| compound | symmetry | functional | result |
|---|---|---|---|
| Hf$_{5}$PtZn$_{4}$ | #123 | r2SCAN | mean interband ε2 from 800 to 2500 nm 34 |
| Mg$_{8}$Zn$_{2}$Sn | #12 | r2SCAN | elastic constant (C44) 24.7 GPa; elastic constant (C55) 9.8 GPa; elastic constant (C66) 23.1 GPa; elastic constant (C15) -6.8 GPa; elastic constant (C25) 3.2 GPa; elastic constant (C35) -3.7 GPa |
| Ta$_{4}$CoZn | #124 | r2SCAN | mean Bader charge (Ta) 0.61 e; mean Bader charge (Co) -1.44 e; mean Bader charge (Zn) -1.02 e |
| Cu$_{2}$MoO$_{5}$ | #12 | r2SCAN | mean electron mass 7.60 m_e |
| Cr2NiRu | I4/mmm | r2SCAN | absorption of a small sphere in water (400 to 700 nm) 9.6 μm²/μm³; absorption of a small sphere in water (700 to 1350 nm) 3.5 μm²/μm³ |
| Ni(O$_{2}$)$_{2}$F$_{2}$ | #29 | r2SCAN+rVV10 | bulk over shear modulus 2.02; longitudinal sound speed 2.95 km/s; transverse sound speed 1.61 km/s; mean sound speed 1.79 km/s; Debye temperature 229 K; minimum lattice thermal conductivity 0.63 W/(m K) |
| Cs2ZnGeS4 | Fddd | r2SCAN+rVV10 | hole mass (along a) 1.8 m_e; hole mass (along b) 4.3 m_e; hole mass (along c) 18 m_e |
| Nb$_{2}$VAuN | #123 | r2SCAN | interband ε2 (3 eV) 15; interband ε2 (5 eV) 6.5 |